gaseous TiF4(C2H4)⁺, doublet, in loosely held pieces, cation of: (ethylene)tetrafluorotitanium / ωB97X-D3(BJ) / shortest d(Ti–F) 1.724 Å / shortest d(Ti–C) 4.002 Å
alpha-quartz SiO2 (P3221), arsenic replacing silicon next to a silicon monovacancy, charge 0, spin 1/2, about C1 symmetry, nucleus: O with 1 O at 1.33 Å and 1 Si at 1.69 Å, part of the defect, 1.33 Å from the atom with the most spin / DD-PBE0 on HSE06 geometries / ¹⁷O isotropic hyperfine coupling constant -33.4 MHz / electron–nuclear dipolar coupling constant T for ¹⁷O (A∥ = A_iso + 2T) -45.7 MHz / ¹⁷O quadrupolar coupling constant C_Q -13.6 MHz / Voronoi atomic spin population ρ 0.227 electrons
Pca2₁ HfO2 with 6.25% Ba on cation sites, compensated by vacancies on 3.12% of O sites, unstressed, disorder represented by a single Hf30Ba2O62 quasirandom cell / LDA / one third of the trace of the static dielectric tensor at fixed strain 21.7 / low-frequency dielectric constant along [100], the long axis, at constant strain 20.0 / strain-clamped static dielectric constant ε_bb 22.2 / static relative permittivity ε_r along the polar c-axis at constant strain 22.8
amorphous In-Ga-Zn oxide (In:Ga:Zn = 5:1:3), O atom (of a hydroxyl; neighbours Zn at 2.25 Å (which has 5 O), In at 2.33 Å (6 O), In at 2.48 Å (5 O); H at 0.969 Å; 0.97 Å from the defect) at interstitial H (charge +1; as a hydroxyl; nearest metals Zn at 2.6 Å, In at 2.8 Å, Zn at 2.8 Å, In at 2.9 Å and Ga at 3.0 Å), 1 eV broadening, energy scale calibrated to ZnO's measured peak / LAK with a full core hole on r2SCAN geometries (remark: not checked against measurements; a learned potential made the glass; includes a lasting rearrangement of the glass) / σ_peak (O K-edge absorption, 1st of 3 peaks) 1.42 Mb / oxygen K-edge photoabsorption cross section at peak 2 of 3 0.73 Mb / O K-edge XANES peak cross-section (peak 3 of 3) 0.43 Mb
amorphous Ga-Zn-O with Ga:Zn = 1:5, O atom (neighbours Zn at 1.83 Å (which has 3 O), Zn at 1.89 Å (4 O), Zn at 1.94 Å (4 O), Zn at 2.25 Å (5 O); 2.66 Å from the defect) at interstitial H (charge 0; as H on metal; nearest metals Zn at 1.7 Å, Zn at 1.8 Å, Zn at 3.0 Å, Zn at 3.1 Å and Zn at 3.3 Å) / r²SCAN (remark: a learned potential made the glass; this form is never the stable one in HSE06) / s contribution to the local spin moment in the PAW sphere 0.003 electrons / p-electron spin moment of the atom within its PAW sphere 0.128 electrons
N(CH3)2* on N/Ti-terminated TiN(100), surface cell area 1.07 nm² / rev-vdW-DF2 (remark: a forced packing, past saturation) / work function of the adsorbate-covered surface at 6.5 per nm² 3.31 eV / mean Bader charge per adsorbate at 6.5 per nm² -0.48 e
antimonselite (Sb2Se3), phosphorus replacing antimony, at the 4c position, 6 × Se at ⟨d⟩ = 2.95 Å / DD-RSH-CAM / nearest-neighbour P–Se distance, charge state +2 2.27 Å / displacement of P from the lattice site in charge state +2 0.91 Å / nearest-neighbour P–Se distance, charge state 0 2.30 Å / displacement of P from the lattice site in charge state 0 0.40 Å / nearest-neighbour P–Se distance, charge state -2 2.29 Å / displacement of P from the lattice site in charge state -2 1.32 Å
substrate-free Hf0.5Zr0.5O2 film 8 cation layers thick, cut parallel to the (011) plane of the monoclinic P21/c crystal, alternating planes of hafnium and zirconium, subjected to a biaxial strain of -1.5%, pristine surfaces / r2SCAN+rVV10 (remark: not checked against measurements) / cation interlayer distance d_7,8, counted from the higher-vacuum-level face 1.424 Å